crystal  case  functional  remark  result
wurtzite AlN  H(i)-Ca(Al), N↑ − N↓ equivalent to 1 μB at q = -1 and 0 μB at q = -2  HISS  one charge is never the lowest (negative U); the pair isn't bound at some charges  total mass-weighted distortion ΔQ (-1/-2) 1.63 amu^½ Å; largest atomic displacement between the -1 and -2 charge states 0.27 Å
reaction of AlHCl2 with H2 to form AlH2Cl and HCl in the gas phase  -  transition-state theory with Eckart tunneling on PW6B95-D3(BJ)//ωB97X-D3(BJ)  the same calculation in ωB97M-V missed its lab check on rates  log₁₀ of the rate coefficient in cm³ molecule⁻¹ s⁻¹ at 100 °C in the high-pressure limit -31.0; log₁₀ of the rate coefficient in cm³ molecule⁻¹ s⁻¹ at 200 °C in the high-pressure limit -26.9; log₁₀ of the rate coefficient in cm³ molecule⁻¹ s⁻¹ at 300 °C in the high-pressure limit -24.1; log₁₀ of the rate coefficient in cm³ molecule⁻¹ s⁻¹ at 400 °C in the high-pressure limit -22.2
clean InAs(110)  reaction Sb(CH3)3(g) → Sb(CH3)2* + CH3* (dissociative adsorption; Sb(CH3)2 goes to the As atom and CH3 to the In atom) at two bonded surface atoms (bare In and bare As), 1.57 nm² cell  r2SCAN+rVV10  -  transition-state interatomic distance of the Sb–As bond made in the reaction 3.04 Å; transition-state interatomic distance of the C–In bond made in the reaction 2.31 Å; d(Sb–C) at the TS (bond cleaved) 2.93 Å; lower bound on ν_imag at the transition state 184 cm^-1
the gas-phase reaction Ru(CO)4(OH2) → Ru(CO)4 + H2O  -  a collision-limit estimate on r2SCAN-D4//PBE0-D3(BJ)  not checked against measurements  log10 of the upper-bound first-order rate constant (s⁻¹) in the high-pressure limit at 200 °C 13.0